Simulation summary

## wurtzite indium mononitride
HSE03 results
calculated VBM–CBM gap: 0.54 eV
experiment: band gap = 0.7 eV (wurtzite, 298 K, approximate)

## Hf5CN4 (R-3m, rhombohedral), (0001) in-plane biaxial strain of +1.5%
DFT (LDA) results
calculated VBM–CBM gap: 0.00 eV

## chalcopyrite copper gallium ditelluride
PBE0 results
calculated VBM–CBM gap: 1.93 eV
experiment: band gap = 1.24 eV (chalcopyrite, direct)

## copper monochloride (I4_1/amd, tetragonal), +1.6% strain applied along the [100] axis
DFT-PBE results
calculated VBM–CBM gap: 1.94 eV
experiment: unstrained CuCl (γ): band gap = 3.39 eV (0 K, direct)

## Ba6GeN2Te (P-6m2, hexagonal), (0001) in-plane biaxial strain of +0.5%
HSE06@PBE results
remark: doubtful: the k-points may have missed a band edge, or a crossing of bands
calculated VBM–CBM gap: 0.72 eV

## TlAg3Se2 (C2/m, monoclinic), (001) in-plane biaxial strain of -2.4%
HSE06@PBE results
calculated VBM–CBM gap: 0.92 eV

## LaBa2TaO6 (C2/m, monoclinic)
HSE06@PBE results
calculated VBM–CBM gap: 5.36 eV

## Zn5HgTe6 (P3m1, trigonal)
PBE0@PBE results
calculated VBM–CBM gap: 1.78 eV